According to r2SCAN+rVV10//rev-vdW-DF2, HCOOH on the Ru(0001) surface at a 2,3-dimethyl-1,3-butadiene precoverage of 1.3 molecules nm⁻² (1.59 nm² cell, dmbd: 2,3-dimethylbutadiene) (remark: the same calculation in rev-vdW-DF2 missed its lab check on clean surfaces) has an adsorption energy ΔE_ads (exothermic negative) of -0.98 eV.
At the optB88-vdW//rev-vdW-DF2 level, Mo(C6H6)2 on Si-terminated tetragonal MoSi2(112) with 1.2 C6H6 nm⁻² preadsorbed (1.65 nm² cell) (remark: the same calculation in rev-vdW-DF2 missed its lab check on clean surfaces; an adsorbed state may be short-lived) shows an adsorption energy ΔE_ads (exothermic negative) of -1.21 eV and a change in adsorption energy relative to the clean surface (positive = weaker binding) of -0.06 eV.
At the r2SCAN+rVV10 level, WCl5 adsorbed on chlorinated monoclinic HfO2(-111), with 2.3 terminal Cl and 6.9 bridging Cl per nm² (coverage 0.76 per nm², intact) (remark: not checked against measurements) shows an adsorbate binding energy Eb (more negative = stronger binding) of -0.65 eV.
According to optB88-vdW//rev-vdW-DF2, Al(CH3)2Cl on Al/Ir-terminated IrAl(110) with 2.9 preadsorbed PF3 per nm² (1.02 nm² cell) (remark: the same calculation in rev-vdW-DF2 missed its lab check on clean surfaces; a bond is so stretched that an adsorbate may be little more than its pieces; it may split as it lands) has an adsorption energy ΔE_ads (exothermic negative) of -1.66 eV and a change in adsorption energy relative to the clean surface (positive = weaker binding) of 0.21 eV.
At the RPBE//rev-vdW-DF2 level, AlCl adsorbed on Al/Rh-terminated RhAl(110) precovered with 8.9 O per nm² (1.01 nm² cell) (remark: the same calculation in rev-vdW-DF2 missed its lab check on clean surfaces; the surface itself rearranges; the layer rearranges into a higher form than its reference, and a lower one may exist; may include a further rebuilding of the surface) shows an adsorption energy ΔE_ads (exothermic negative) of -3.98 eV and a change in adsorption energy relative to the clean surface (positive = weaker binding) of -1.31 eV.
According to ωB97M-V//r2SCAN+rVV10, acetic acid adsorbed on fluorinated hexagonal La2O3(0001), with 15.0 F per nm² (coverage 0.83 per nm², intact) (remark: not checked against measurements; one of several forms of this termination; the surface is metastable, as it has a lower form) has an adsorbate binding energy Eb (more negative = stronger binding) of -1.11 eV.
According to rev-vdW-DF2, adsorbed CH3C(CH2)CH3 on tetragonal WSi2(112) (Si termination, 7.2 N/nm² preadsorbed) (1.24 nm² cell) (remark: this method missed its lab check on clean surfaces; the surface itself rearranges) has an adsorption energy ΔE_ads (exothermic negative) of -1.20 eV and a change in adsorption energy relative to the clean surface (positive = weaker binding) of 0.06 eV.
At the ωB97M-V//r2SCAN+rVV10 level, EtOH adsorbed on bare tetragonal SrTiO3(001), TiO2-ended (coverage 0.83 per nm², intact) (remark: the real surface's reconstruction is left out) shows an adsorbate binding energy Eb (more negative = stronger binding) of -1.27 eV.
At the r2SCAN+rVV10//rev-vdW-DF2 level, AlH3(N(CH3)3) adsorbed on Al-terminated RuAl(100) precovered with 13.0 F per nm² (1.07 nm² cell) (remark: the same calculation in rev-vdW-DF2 missed its lab check on clean surfaces; the layer rearranges into a higher form than its reference, and a lower one may exist; an adsorbed state may be short-lived) shows an adsorption energy ΔE_ads (exothermic negative) of -2.63 eV and a change in adsorption energy relative to the clean surface (positive = weaker binding) of -0.30 eV.
At the optB88-vdW//rev-vdW-DF2 level, MoF5* on Mo3Si(110) (Si-terminated) with 14.8 H per nm² pre-adsorbed (1.35 nm² cell) (remark: the same calculation in rev-vdW-DF2 missed its lab check on clean surfaces; the layer rearranges into a higher form than its reference, and a lower one may exist; it may split as it lands) shows an adsorption energy ΔE_ads (exothermic negative) of -2.60 eV.
According to r2SCAN+rVV10, CO adsorbed on bare monoclinic ZrO2(001) (coverage 0.93 per nm², intact) (remark: the surface is metastable, as it has a lower form; a bond of the surface opens) has an adsorbate binding energy Eb (more negative = stronger binding) of -1.37 eV.
According to r2SCAN+rVV10, CoCp(CO)2 adsorbed on bare MgO(100) (coverage 0.71 per nm², intact) (remark: not checked against measurements) has an adsorbate binding energy Eb (more negative = stronger binding) of -0.79 eV.
According to optB88-vdW//rev-vdW-DF2, SiH4 adsorbed on Co/Si-terminated CoSi(100) precovered with 1.9 (Cp) per nm² (1.56 nm² cell) (remark: the same calculation in rev-vdW-DF2 missed its lab check on clean surfaces) has an adsorption energy ΔE_ads (exothermic negative) of -1.10 eV.
At the r2SCAN+rVV10 level, MoO2Cl2 adsorbed on 4H-SiC(000-1), with one H on each top C atom (coverage 1.02 per nm², intact) (remark: not checked against measurements; the gap nearly closes, so it's sensitive to the cell and method) shows an adsorbate binding energy Eb (more negative = stronger binding) of -0.37 eV.
According to HSE06-D3//r2SCAN+rVV10, CoCp2 adsorbed on bare rutile TiO2(110) (coverage 0.87 per nm², intact) (remark: not checked against measurements; the program warned about an electronic state; the gap nearly closes, so it's sensitive to the cell and method; depends on the slab's thickness) has an adsorbate binding energy Eb (more negative = stronger binding) of -1.00 eV.
According to r2SCAN+rVV10, WF6 adsorbed on OH/H2O-terminated AlN(0001), 3 OH and 1 H2O per 4 top Al atoms (coverage 1.00 per nm², intact) (remark: not checked against measurements; the slab has an unscreened polarization field; the surface is metastable, as it has a lower form; a bond of the surface opens) has an adsorbate binding energy Eb (more negative = stronger binding) of -1.81 eV.